DFT results

Within RPBE ΔSCF on r2SCAN+rVV10 geometries, an N atom (in H3N2; bonded to H and N, and to 2 Ir of the surface) of the adsorbed product of the step N2H4 → NHNH2* + H* (N2H4 dissociates at a bond to H) on adsorbate-free Ir (111) facet (surface concentration Γ = 0.98 nm⁻²) (remark: not checked against measurements; the product may have lower forms) is found to have a N 1s binding energy shift with respect to N bound to 2 H and another N in gaseous N<sub>2</sub>H<sub>4</sub> (adsorbate-free surface's work function added) of -0.87 eV.
An N atom (bonded to 2 C and Si) of intact adsorbed SiMe2(NMe2)2 on amorphous HfO<sub>2</sub> surface at a coverage of 6.7 OH per nm² (surface concentration Γ = 0.84 nm⁻²) was studied in PBEsol ΔSCF on r2SCAN+rVV10 geometries (remark: not checked against measurements; one small patch, and a learned potential made the glass), where its ΔE<sub>b</sub>(N 1s) vs. N bound to 2 C and one Si in gaseous (CH3)2Si[N(CH3)2]2 equals -0.47 eV.
Within PBEsol ΔSCF on r2SCAN+rVV10 geometries, an N atom (in C6H18N3Si; bonded to 2 C and Si) of reacted SiH(NMe2)3 (split into C6H18N3Si (on Ru) and H (on Ru)) on bare Ru(0001) (coverage 0.99 per nm²) (remark: not checked against measurements; other products may be lower; the hole is probably overscreened in this small cell) is found to have a N 1s core-electron binding energy shift (ΔCEBE) from N attached to 2 C and one Si in gaseous (Me2N)3SiH, with the substrate's pre-adsorption work function φ added of -0.21 eV.
Within PBEsol ΔSCF on r2SCAN+rVV10 geometries, an N atom (in C3H8N; bonded to 2 C, and to Zr of the surface) of the adsorbed product of the step Hf(NEtMe)4 → Hf(NEtMe)3* + NEtMe* on pristine monoclinic ZrO<sub>2</sub>(-111) (surface concentration Γ = 0.75 nm⁻²) (remark: not checked against measurements; the product may have lower forms) is found to have a N 1s BE shift with respect to N attached to 2 C and one Hf in gas-phase tetrakis(ethylmethylamino)hafnium of -0.79 eV.
Within PBEsol ΔSCF on r2SCAN+rVV10 geometries, an N atom (bonded to 2 H and N, and to Al of the surface) of intact adsorbed N2H4 on Al<sub>2</sub>O<sub>3</sub> (amorphous, 7.2 surface F per nm²) (surface concentration Γ = 0.90 nm⁻²) (remark: not checked against measurements; one small patch, and a learned potential made the glass; the surface is metastable, as it has a lower form) is found to have a ΔE<sub>B</sub>(N 1s) relative to N coordinated by 2 H and one N in N<sub>2</sub>H<sub>4</sub> gas of 2.29 eV.
An N atom (in C6H19AlN3; bonded to 2 C and Al; accepting an H bond from O) of reacted Al(NMe2)3 (turned into C6H19AlN3 (with H from the slab, on O)) on α-cristobalite SiO<sub>2</sub>(101) with 4.9 Q³ silanols/nm² (surface concentration Γ = 0.61 nm⁻²) was studied in HSE06 ΔSCF on r2SCAN+rVV10 geometries (remark: not checked against measurements; other products may be lower), where its N 1s XPS chemical shift from N bound to 2 C and one Al in gas-phase Al[N(CH3)2]3 equals 0.47 eV.
Within PBEsol ΔSCF on r2SCAN+rVV10 geometries, an N atom (in C9H17HfN2; bonded to 2 C and Hf, and to Si of the surface) of the adsorbed product of the step HfCp(NMe2)3 → Hf(C5H5)(NMe2)2* + NMe2* on Si(100)-p(2×2) (clean, buckled dimers) (surface concentration Γ = 0.85 nm⁻²) (remark: not checked against measurements; the product may have lower forms) is found to have a BE(N 1s) − BE(N 1s of N bound to 2 C and one Hf in gas-phase HfCp(NMe2)3) of 1.32 eV.
A vacancy of B next to interstitial H in BN (space group F-43m) (charge -2, atom: N with 3 B at 1.47 to 1.48 Å, 1.7 Å from the defect) was studied in r2SCAN ΔSCF (remark: such values missed their lab check), where its N 1s core-level shift (CLS) referenced to the ideal bulk crystal equals -3.45 eV, its N 1s initial-state CLS vs. defect-free bulk equals -3.61 eV and its screening contribution to the N 1s binding-energy shift with respect to the pristine crystal equals 0.16 eV.
An N atom (bonded to 2 C and Si, and to Si of the surface; one of 2 alike) of intact adsorbed SiH2(NEt2)2 on clean CoSi<sub>2</sub>(111) surface with Si–Co–Si trilayer termination (surface concentration Γ = 0.91 nm⁻²) was studied in r2SCAN ΔSCF on r2SCAN+rVV10 geometries (remark: not checked against measurements; partly dissociated, with a bond stretched by over 18%; at best metastable, as a reacted form is lower), where its core-level N 1s binding-energy shift (relative to N bonded to 2 C and Si in gaseous SiH2(NEt2)2, after adding the adsorbate-free surface's work function) equals 0.17 eV, its initial-state part of the N 1s shift (relative to N bonded to 2 C and Si in gaseous SiH2(NEt2)2, after adding the adsorbate-free surface's work function) equals 2.64 eV and its final-state (screening) part of the N 1s shift (relative to N bonded to 2 C and Si in gaseous SiH2(NEt2)2, after adding the adsorbate-free surface's work function) equals -2.47 eV.
Within r2SCAN ΔSCF, the Ge-P pair (Ge<sub>Si</sub>–P<sub>Si</sub>) in β-silicon nitride (charge +1, atom: N with 1 P at 1.64 Å, 1 Si at 1.77 Å and 1 Ge at 1.88 Å, 1.6 Å from the defect) (remark: such values missed their lab check) is found to have a N 1s core-level shift relative to the same site in the perfect crystal of 1.32 eV, a ΔE<sub>B</sub>(N 1s) relative to the perfect-crystal N site average of 1.42 eV, a N 1s BE shift due to initial-state effects, relative to the same lattice site in the pristine bulk of 1.50 eV and a screening contribution to the N 1s binding-energy shift with respect to the corresponding site in the pristine crystal of -0.18 eV.
Within r2SCAN ΔSCF on r2SCAN+rVV10 geometries, an N atom (in C6H18N3Si; bonded to 2 C and Si; N-C 1.45 Å, N-Si 1.72 Å) of reacted SiH(NMe2)3 (split into C6H18N3Si (on Si) and H (on Ni)) on bare NiSi(010), in the setting Pnma, whose b is the shortest axis (coverage 0.89 per nm²) (remark: not checked against measurements; the thin slab distorts; the surface is metastable, as it has a lower form; other products may be lower; the hole is probably overscreened in this small cell) is found to have a N 1s core-electron binding energy shift (ΔCEBE) from N attached to 2 C and one Si in gaseous (Me2N)3SiH, with the substrate's pre-adsorption work function φ added of 0.21 eV and a final-state (screening) part of the N 1s shift (relative to N bonded to 2 C and Si in gaseous SiH(NMe2)3, after adding the adsorbate-free surface's work function) of -1.73 eV.
An N atom (bonded to 2 C and Si, and to Rh of the surface) of intact adsorbed SiMe3(NMe2) on adsorbate-free Rh (111) facet (surface concentration Γ = 1.01 nm⁻²) was studied in r2SCAN ΔSCF on r2SCAN+rVV10 geometries (remark: not checked against measurements), where its N 1s core-level shift vs. N bound to 2 C and Si in gas-phase DMATMS after adding the work function of the adsorbate-free surface equals 0.66 eV, its N 1s XPS binding energy shift due to initial-state effects, relative to N attached to 2 C and Si in N-(trimethylsilyl)dimethylamine (TMSDMA) vapor, with the surface's pre-adsorption work function added equals 3.28 eV and its final-state contribution to the N 1s core-level shift relative to N bonded to 2 C and Si in gas-phase SiMe3(NMe2) (work function of the adsorbate-free surface added) equals -2.62 eV.